DFT results

Task: estimate the r²SCAN+rVV10 result for Ag2Al2Te3S(001) (C2, no. 5) (outermost layer Te, subsurface Al and, on the other side, outermost layer Ag, subsurface Te).
Answer: average surface formation energy 0.48 J/m2 and mean tensile surface stress averaged over in-plane directions 0.2 N/m

Q: What does r²SCAN give for a (100) slab of calcium indium germanide (Ca4InGe4) (C2/c, no. 15) (outermost layer In, subsurface Ca and, on the other side, outermost layer Ca, subsurface Ge)?
A: The average surface formation energy is 0.81 J/m2 and the mean tensile surface stress averaged over in-plane directions is 0.9 N/m.